| crystal | symmetry | case | method | remark | result |
|---|---|---|---|---|---|
| amorphous ZrO2 on amorphous Al2O3 | - | O atom (bonded to 3 Al at 1.85 to 1.99 Å; 3.4 Å from the defect's centre; 1.6 Å into the amorphous Al2O3 from the interface) at interstitial H (charge +1; 2.2 Å into the amorphous Al2O3 from the interface) in a stack | PBEsol ΔSCF on HSE06 geometries | atoms' shifts narrowly missed their lab check; one small model of the interface; includes a wider rearrangement of the stack; includes this model's interface dipole | O 1s chemical shift from the average binding energy in the bulk-like region of the amorphous ZrO2 in the absence of the defect 1.18 eV; initial-state (IS) core-level shift ΔEIS of O 1s, with the mean binding energy inside the defect-free amorphous ZrO2 taken as zero 0.50 eV; screening contribution to the O 1s binding-energy shift with respect to the average inside the a-ZrO2 without the defect 0.68 eV |
| low-density non-crystalline InGaZnO4 (mass density 4.75 g/cm³) | - | O atom (neighbours Ga at 1.82 Å (which has 4 O), In at 2.10 Å (5 O), In at 2.13 Å (6 O)), non-defective cell, melt-quench realization 2 | r2SCAN ΔSCF | not checked against measurements; a learned potential made the glass | O 1s XPS binding energy shift vs. the mean over O atoms in the defect-free film -0.16 eV |
| amorphous 2:1:1 indium-gallium-zinc oxide | - | O atom (neighbours Ga at 1.84 Å (which has 4 O), Zn at 2.19 Å (4 O), In at 2.26 Å (5 O), In at 2.35 Å (5 O); 2.91 Å from the defect) at an O vacancy (charge 0; the missing O was bonded to 2 In, 1 Ga and 1 Zn; nearest metals Ga at 1.7 Å, In at 2.0 Å, In at 2.2 Å, Zn at 2.2 Å and Zn at 3.1 Å) | HSE06 ΔSCF on r2SCAN geometries | not checked against measurements; a learned potential made the glass; it may ionize in a larger cell | O 1s XPS binding energy shift vs. the mean over O atoms in the defect-free film 0.21 eV |
| indium zinc oxide (amorphous, 1 In per 5 Zn) | - | O atom (neighbours Zn at 1.99 Å (which has 4 O), In at 2.05 Å (5 O), In at 2.12 Å (5 O); 3.88 Å from the defect) at an O vacancy holding two H (charge 0; as two H on metals; the missing O was bonded to 1 In and 3 Zn; nearest metals Zn at 2.0 Å, Zn at 2.1 Å, In at 2.4 Å, Zn at 2.6 Å and Zn at 2.6 Å) | HSE06 ΔSCF on r2SCAN geometries | not checked against measurements; a learned potential made the glass | O 1s XPS binding energy shift vs. the mean over O atoms in the defect-free film -0.26 eV |
| monoclinic HfO2 | P21/c | interstitial B, charge +1, atom: O with 1 B at 1.41 Å and 3 Hf at 2.15 to 2.30 Å, 1.4 Å from the defect | PBEsol ΔSCF on r2SCAN geometries | such values missed their lab check | O 1s core-level shift relative to the same site in the perfect crystal 2.00 eV; O 1s core-level shift with respect to the site-averaged pristine bulk value 1.76 eV |
| alpha-aluminum oxide | R-3c | carbon interstitial defect, charge 0, atom: O with 1 C at 1.31 Å and 2 Al at 1.78 to 2.20 Å, 1.3 Å from the defect | r2SCAN ΔSCF | such values missed their lab check | ΔBE(O 1s) vs. defect-free bulk 0.59 eV; initial-state term of ΔEB(O 1s) (defective minus perfect crystal) 0.86 eV; ΔEB(O 1s) due to final-state effects (vs. the pristine host) -0.27 eV |
| HfO2 on Si(001) | - | O atom (bonded to 2 Hf at 1.92 to 1.97 Å with an angle of 154°; 5.1 Å into the amorphous HfO2 from the interface) in a stack | PBEsol ΔSCF on HSE06 geometries | atoms' shifts narrowly missed their lab check; one small model of the interface | ΔBE(O 1s) vs. the amorphous HfO2 interior mean -0.94 eV; initial-state shift ΔEB of the O 1s level relative to its mean in the interior of the amorphous HfO2 -0.84 eV; screening contribution to the O 1s binding energy shift relative to the average in the amorphous HfO2 interior -0.10 eV |
| a-SiO2 functionalized with OH at 4.1 groups/nm² | - | O atom (bonded to Mo) of intact adsorbed MoOCl4, 0.69 nm⁻² coverage | PBEsol ΔSCF on r2SCAN+rVV10 geometries | not checked against measurements; one small patch, and a learned potential made the glass; the surface is metastable, as it has a lower form | O 1s core-level shift (CLS) from the line of O bound to Mo in gas-phase MoOCl4 -1.19 eV |
| amorphous In-Zn oxide (In:Zn = 1:1) | - | O atom (neighbours Zn at 2.06 Å (which has 4 O), Zn at 2.07 Å (5 O), In at 2.07 Å (5 O), In at 2.19 Å (5 O); 2.52 Å from the defect) at an O vacancy (charge +2; the missing O was bonded to 3 In and 1 Zn; nearest metals Zn at 2.1 Å, In at 2.4 Å, In at 2.6 Å, In at 2.7 Å and Zn at 2.8 Å) | LAK ΔSCF on r2SCAN geometries | not checked against measurements; a learned potential made the glass; without the cell's charged background, about 0.2 eV higher per unit of positive charge | O 1s XPS binding energy shift vs. the mean over O atoms in the defect-free film 0.34 eV |
| Ir(111), with a quarter layer of O in fcc hollows (2×2) | - | O atom (bonded to H and C, and to Ir of the surface) of intact adsorbed CF3COOH, coverage 0.98 per nm² | r2SCAN ΔSCF on r2SCAN+rVV10 geometries | not checked against measurements; at best metastable, as a reacted form is lower; a bond of the surface opens | O 1s CLS with the bare substrate's work function added, vs. gaseous CF3COOH (O site bonded to H and C) -4.22 eV; initial-state part of the O 1s shift (relative to O bonded to H and C in gaseous CF3COOH, after adding the adsorbate-free surface's work function) -0.28 eV; final-state (screening) part of the O 1s shift (relative to O bonded to H and C in gaseous CF3COOH, after adding the adsorbate-free surface's work function) -3.94 eV |
| SiO2/Si(001) | - | O atom (bonded to 1 Si at 1.55 Å; 2.9 Å from the defect's centre; 3.7 Å into the amorphous SiO2 from the interface) at a Si dangling bond (backed by three O) with added O (charge -1; 3.0 Å into the amorphous SiO2 from the interface) in a stack | r2SCAN ΔSCF on HSE06 geometries | atoms' shifts narrowly missed their lab check; one small model of the interface; a bond of the stack has broken | O 1s chemical shift from the average binding energy in the bulk-like region of the amorphous SiO2 in the absence of the defect -4.21 eV |
| Al2O3-on-Al0.25Ga0.75N heterostructure with (0001) substrate orientation | - | O atom (bonded to 3 Al at 1.77 to 1.85 Å; 1.1 Å into the amorphous Al2O3 from the interface at the N face (000-1) of Al0.25Ga0.75N) in a stack | PBEsol ΔSCF on HSE06 geometries | atoms' shifts narrowly missed their lab check; one small model of the interface; the glass has partly ordered | ΔBE(O 1s) vs. the amorphous Al2O3 interior mean 0.38 eV; initial-state shift ΔEB of the O 1s level relative to its mean in the interior of the amorphous Al2O3 0.48 eV; screening contribution to the O 1s binding energy shift relative to the average in the amorphous Al2O3 interior -0.10 eV |
| gallium zinc oxide (amorphous, 1 Ga per 5 Zn) | - | O atom (neighbours Zn at 1.91 Å (which has 4 O), Zn at 1.95 Å (4 O), Zn at 2.00 Å (4 O), Ga at 2.08 Å (5 O)), non-defective cell, melt-quench realization 1 | r2SCAN ΔSCF | not checked against measurements; a learned potential made the glass | O 1s XPS binding energy shift vs. the mean over O atoms in the defect-free film -0.27 eV |
| HfSiO4/Si(001) | - | O atom (bonded to 2 Si at 1.64 Å with an angle of 144°; 4.1 Å from the defect's centre; 0.1 Å into the Si from the interface) at a Si dangling bond (backed by three Si) (charge 0; spin moment 1 μB; 0.6 Å into the Si from the interface) in a stack | HSE06 ΔSCF | atoms' shifts narrowly missed their lab check; one small model of the interface; the mean of any spin-split line; includes this model's interface dipole | O 1s chemical shift from the average binding energy in the bulk-like region of the amorphous HfSiO4 in the absence of the defect -0.42 eV |
| SiO2 on strained Si0.75Ge0.25(001) lattice-matched in plane to Si | - | O atom (bonded to 2 Si at 1.60 to 1.61 Å with an angle of 146°; 3.8 Å from the defect's centre; 5.6 Å into the amorphous SiO2 from the interface) at interstitial H (charge -1; 4.3 Å into the amorphous SiO2 from the interface) in a stack | PBEsol ΔSCF on HSE06 geometries | atoms' shifts narrowly missed their lab check; one small model of the interface; the alloy is an ordered stand-in | O 1s binding energy shift with respect to the same atom without the defect -0.56 eV; initial-state part of the defect-induced O 1s BE shift (same atom, with vs. without the defect) -0.56 eV; contribution of final-state screening to the oxygen 1s XPS shift compared with the same atom without the defect 0.00 eV |
| clean RuAl(110) | - | O atom (bonded to C and Si, and to Ru of the surface) of intact adsorbed SiMe3(OMe), 1.00 nm⁻² coverage | PBEsol ΔSCF on r2SCAN+rVV10 geometries | not checked against measurements; at best metastable, as a reacted form is lower | core-level O 1s binding-energy shift (relative to O bonded to C and Si in gaseous SiMe3(OMe), after adding the adsorbate-free surface's work function) -0.16 eV |